DFT results

Crystal, Space group, Functional, Atomic volume [Å3/atom]
Au2Cu3InSn6, P-3m1, PBEsol, 21
Nb2MoSiGe, Pmc21, AM05, 15